Sr18Ni13O42 (strontium nickel oxide) (P1) was studied in DFT-HSE06, where its calculated Eg (direct) equals 2.30 eV.
AcFePtO6 (actinium iron platinum oxide) (P312) was studied in r2SCAN+U, where its E_f equals -1.76 eV/atom.
Within r2SCAN+U shifted to the HSE06 gap, BaPbNiF6 (P3) is found to have an energy at which direct absorption first reaches 1 per micrometre of 6.14 eV, a calculated absorption edge offset above Eg of 0.07 eV, an energy at which direct absorption first reaches 10 per micrometre of 6.82 eV, an α at 589 nm (direct transitions only) of 0.00 per μm and a theoretical maximum power conversion efficiency of a 0.5 μm thick solar cell from direct absorption of 0.0 %.
Within r2SCAN+rVV10, TlMgAlCl6 (thallium magnesium aluminum chloride) (P312) is found to have an EFG Vzz (Tl) of -7.44 ×10²¹ V/m², an asymmetry parameter of the electric field gradient at Tl of 0.00, an EFG Vzz (Mg) of 0.23 ×10²¹ V/m², an asymmetry parameter of the electric field gradient at Mg of 0.00, a Mg NQCC (absolute value) of 1.11 MHz and a highest ν_NQR(Mg) of 0.333 MHz.